At the HISS level, the (10-10) surface of IrAlF6 (space group R-3) (7.1 Å film) shows a VBM depth below vacuum of 9.10 eV.
At the DFT (PBEsol) level, the (010) face of BaZnO2 (barium zinc oxide) (space group Pna2_1) (thickness t = 7.3 Å) shows a VBM depth below vacuum of 4.19 eV.
At the HSE12s level, the (001) face of KNO2 (potassium nitrite) (space group P2_1/c) (thickness t = 6.7 Å) shows a VBM depth below vacuum of 6.57 eV.
At the r2SCAN meta-GGA level, a (11-20)-oriented NaLiBe2As2 surface (space group P-3m1) (thickness t = 3.8 Å) shows a VBM depth below vacuum of 4.21 eV.